According to GGA-PBEsol, CuAlSTe (I212121, #24) has a volume of 22.1 Å³ per atom.

At the vdW-DF-cx level, Zr6GaZn (P-6m2) shows a density of states within about 0.2 eV of the Fermi level of 1.046 states/eV per atom.

At the LDA level, Ga2TaAsO8 (Cmmm) (-3.6% biaxial strain in the (010) plane, other dimensions held) shows an energy relative to the unstrained cell of 65.08 meV/atom and a mean in-plane stress, positive in tension of -30.69 GPa.

At the GGA-PBEsol level, Ti2HfSb (P4/mmm) shows a formation energy of -0.37 eV per atom.

At the GGA-PBEsol level, MgCdZn2S4 (I-42m, #121) (-1.5% strain applied along the [110] axis) shows a static dielectric constant of 8.6.

At the DD-RSH-CAM level, CaTlInBr3Cl (Cm) shows a theoretical band gap of 4.71 eV.

At the optB86b-vdW level, Na2AcLuSe4 (P2/m, #10) (remark: doubtful) shows an electron effective mass of 0.49 electron masses.

According to rVV10, HfSSe (Pmn21) has a volume of 24.6 Å³ per atom.

At the r²SCAN level, Ag2SnGeBr6 (R3, #146) (-3% strain applied along the [0001] axis) shows a volume of 32.0 Å³ per atom.

At the r²SCAN level, chalcopyrite ZnSiN2 shows a lattice constant a of 4.444 Å, a lattice constant c of 8.300 Å, a density of 4.923 g/cm³, a mean distance to the nearest neighbour of 1.820 Å, a shortest distance from N to its first shell of neighbours of 1.746 Å and a longest distance from N to its first shell of neighbours of 1.746 Å.

At the GGA-PBEsol level, Ta2Ga (P63/mmc) (remark: without LO-TO splitting) shows a highest zone-center phonon of 233 cm⁻¹.

At the r²SCAN level, Zn2HfO4 (C2/m, #12) shows a mean electronic relative permittivity of 3.900 and a long-wavelength refractive index (mean over directions) of 1.975.

According to rVV10, CdI2-type SnSe2 (applied [11-20]–[1-100] shear of +4.5%) (remark: without LO-TO splitting) has a highest zone-center phonon of 222 cm⁻¹.

According to r²SCAN, ZrAg2Au (I4/mmm, #139) has a formation energy of -0.16 eV per atom.

According to r²SCAN, HfNbN2 (Pmma, #51) has a formation energy of -1.55 eV per atom.

At the GGA-PBEsol level, ordered Ge0.5Si2.5C (Pmm2, #25) (+3.6% axial strain along [100] at fixed cross-section) (remark: without LO-TO splitting) shows a highest zone-center phonon of 627 cm⁻¹.